Computed values

alpha-Al2O3 (R-3c), Ga on Al's site next to interstitial O, charge +1, spin 1/2, about C1 symmetry, nucleus: O with 3 Al at 1.87 to 1.99 Å and 1 Ga at 1.90 Å, 2.36 Å from the atom with the most spin by PBEsol on HSE06 geometries => ¹⁷O isotropic hyperfine coupling constant -5.76 MHz, electron–nuclear dipolar coupling constant T for ¹⁷O (A∥ = A_iso + 2T) -7.21 MHz, ¹⁷O NQCC -2.64 MHz, atomic spin population (Voronoi partitioning) 0.042 electrons
monoclinic HfO2 (P21/c), C on O's site next to Sc on Hf's site, charge 0, spin 1/2, on the O site with 3 Hf at a mean 2.08 Å, about C1 symmetry, nucleus: O with 3 Hf at 2.04 to 2.11 Å, 2.73 Å from the atom with the most spin by HSE06 => ¹⁷O isotropic hyperfine coupling constant -12.8 MHz, electron–nuclear dipolar coupling constant T for ¹⁷O (A∥ = A_iso + 2T) -6.20 MHz, ¹⁷O NQCC 1.07 MHz, asymmetry parameter of the electric-field-gradient (EFG) tensor 0.63, atomic spin population (Voronoi partitioning) 0.040 electrons, s-orbital spin population in the atom's PAW sphere 0.002 electrons
hexagonal germanium dioxide, Y_Ge, charge +2, spin 3/2, about C1 symmetry, nucleus: O with 1 Ge at 1.79 Å, with the most spin by HSE06 (remark: a lower, rearranged state exists; a state with opposed spins is lower; the ground state is unsure) => ¹⁷O isotropic hyperfine coupling constant -14.2 MHz, electron–nuclear dipolar coupling constant T for ¹⁷O (A∥ = A_iso + 2T) -45.2 MHz, ¹⁷O NQCC -14.7 MHz, asymmetry parameter of the electric-field-gradient (EFG) tensor 0.78, atomic spin population (Voronoi partitioning) 0.999 electrons, s-orbital spin population in the atom's PAW sphere 0.013 electrons
rutile titanium dioxide (P42/mnm, tetragonal), Y_Ti, charge 0, spin 1/2, about C1 symmetry, nucleus: O with 3 Ti at 1.93 to 2.04 Å, 2.73 Å from the atom with the most spin by DD-PBE0 on HSE06 geometries => ¹⁷O isotropic hyperfine coupling constant -5.72 MHz, electron–nuclear dipolar coupling constant T for ¹⁷O (A∥ = A_iso + 2T) -6.51 MHz, ¹⁷O NQCC 1.52 MHz, atomic spin population (Voronoi partitioning) 0.038 electrons
monoclinic zirconia, Nb_Zr–F_i center, charge -1, spin 1/2, about C1 symmetry, nucleus: O with 3 Zr at 2.16 to 2.26 Å and 1 Nb at 2.19 Å, 2.19 Å from the atom with the most spin by DD-PBE0 on HSE06 geometries => ¹⁷O isotropic hyperfine coupling constant 0.67 MHz, electron–nuclear dipolar coupling constant T for ¹⁷O (A∥ = A_iso + 2T) -3.67 MHz, ¹⁷O NQCC -0.89 MHz, atomic spin population (Voronoi partitioning) 0.035 electrons
MgO (Fm-3m), Ti on Mg's site next to a vacancy of Mg, charge -1, spin 1/2, about Cs symmetry, nucleus: O with 1 Ti at 1.95 Å and 4 Mg at 2.01 to 2.15 Å, 1.95 Å from the atom with the most spin by PBEsol on HSE06 geometries => ¹⁷O isotropic hyperfine coupling constant 3.01 MHz, electron–nuclear dipolar coupling constant T for ¹⁷O (A∥ = A_iso + 2T) -0.99 MHz, ¹⁷O NQCC 1.30 MHz, atomic spin population (Voronoi partitioning) -0.001 electrons
ordered Hf0.5Zr0.5O2 (Pc, monoclinic), Si_Hf–O_i center, polar orthorhombic phase, Hf and Zr in alternate (001) planes, charge -1, spin 1/2, about C1 symmetry, nucleus: O with 1 O at 1.98 Å, 1 Hf at 2.04 Å and 2 Zr at 2.16 to 2.20 Å, 1.98 Å from the atom with the most spin by r2SCAN on HSE06 geometries (remark: this charge is never the stable one; in a test radical the isotropic part was over 25% off the all-electron value) => ¹⁷O isotropic hyperfine coupling constant -83.7 MHz, electron–nuclear dipolar coupling constant T for ¹⁷O (A∥ = A_iso + 2T) -74.0 MHz
alpha-quartz silica (P3221, trigonal), N_O–Li_i center, charge -1, spin 1/2, about C1 symmetry, nucleus: O with 2 Si at 1.61 to 1.63 Å, 3.29 Å from the atom with the most spin by HSE06 (remark: this charge is never the stable one) => ¹⁷O isotropic hyperfine coupling constant -16.8 MHz, electron–nuclear dipolar coupling constant T for ¹⁷O (A∥ = A_iso + 2T) -2.24 MHz, ¹⁷O NQCC -5.62 MHz, asymmetry parameter of the electric-field-gradient (EFG) tensor 0.16, atomic spin population (Voronoi partitioning) 0.028 electrons, s-orbital spin population in the atom's PAW sphere 0.002 electrons
wurtzite zinc oxide (P63mc, hexagonal), Cu_Zn–Li_i center, charge +1, spin 1/2, about C1 symmetry, nucleus: O with 4 Zn at 1.96 to 1.98 Å, 4.79 Å from the atom with the most spin by PBEsol on HSE06 geometries => ¹⁷O isotropic hyperfine coupling constant -1.35 MHz, electron–nuclear dipolar coupling constant T for ¹⁷O (A∥ = A_iso + 2T) -1.62 MHz, ¹⁷O NQCC 0.20 MHz, atomic spin population (Voronoi partitioning) 0.009 electrons
beta-gallium oxide, Fe_Ga–Li_i center, charge +1, spin 5/2, on the Ga site with 6 O at a mean 2.00 Å, about C1 symmetry, nucleus: O with 2 Ga at 1.84 Å and 1 Fe at 1.95 Å, 1.95 Å from the atom with the most spin by r2SCAN on HSE06 geometries (remark: in a test radical the isotropic part was over 25% off the all-electron value) => ¹⁷O isotropic hyperfine coupling constant -18.2 MHz, electron–nuclear dipolar coupling constant T for ¹⁷O (A∥ = A_iso + 2T) -1.76 MHz
orthorhombic disilicon dinitride oxide (Si2N2O) (Cmc21, orthorhombic), Al_Si–Al_Si center, charge -1, spin 1/2, about C1 symmetry, nucleus: O with 1 Si at 1.59 Å and 1 Al at 1.70 Å, 2.81 Å from the atom with the most spin by DD-PBE0 on HSE06 geometries => ¹⁷O isotropic hyperfine coupling constant -10.6 MHz, electron–nuclear dipolar coupling constant T for ¹⁷O (A∥ = A_iso + 2T) -2.42 MHz, ¹⁷O NQCC -3.45 MHz, atomic spin population (Voronoi partitioning) 0.013 electrons
bixbyite indium oxide (Ia-3, cubic), Mo_In–O_i center, charge 0, spin 1/2, on the In site with 6 O at a mean 2.19 Å, about C1 symmetry, nucleus: O with 1 Mo at 1.80 Å and 2 In at 2.21 to 2.30 Å, part of the defect, 1.8 Å from the atom with the most spin by HSE06 => ¹⁷O isotropic hyperfine coupling constant 4.17 MHz, electron–nuclear dipolar coupling constant T for ¹⁷O (A∥ = A_iso + 2T) 5.12 MHz, ¹⁷O NQCC 3.75 MHz, asymmetry parameter of the electric-field-gradient (EFG) tensor 0.18, atomic spin population (Voronoi partitioning) -0.021 electrons, s-orbital spin population in the atom's PAW sphere -0.001 electrons